Q: What does sX-LDA give for the (110) surface of InHBr [C2/m] (12.7 Å film) (remark: doubtful: the cells may differ in a second way, such as a distortion that only some of them made, so their differences needn't come from the stated change)?
A: The conduction band minimum below the vacuum level is 3.28 eV.

Task: estimate the r2SCAN meta-GGA result for N substituting for P (site 2 of 5) in Ga5AlP5Sb [Pmm2] (1 in 20).
Answer: unit-cell parameter a 3.908 Å, b lattice parameter 3.914 Å, unit-cell edge length c 16.58 Å, average nearest-neighbor distance at the 4-coordinate dopant site 2.065 Å and volume change per atom -2.198 %

Task: estimate the DFT-LDA result for Br substituting for Cl in CuH3NCl [I213] (1 in 8).
Answer: calculated width of the largest electronic gap close to EF 2.088 eV and calculated HOMO-LUMO energy gap ΔEHL 2.088 eV

Q: What does HSE06 hybrid DFT give for Ga3Mg [Pm-3m] (remark: doubtful)?
A: The N(E) within ~0.4 eV of EF is 0.370 states/eV per atom.